Calculated properties

crystal	case	theory	remark	mean cation Bader charge in cation layer 1 (counted from the surface, mean of both faces) [e]	mean cation Bader charge in cation layer 2 (counted from the surface, mean of both faces) [e]	mean cation Bader charge in cation layer 3 (counted from the surface, mean of both faces) [e]
free-standing (100) film of 6 cation layers cut from body-centred tetragonal (P42/mnm) ZnO	Miller indices referred to a 5.5 × 5.5 × 3.3 Å cell, 2×1 surface cell, 4 H₂O adsorbed per 36 Å² cell on each surface	r²SCAN+rVV10	not checked against measurements	1.28	1.27	1.27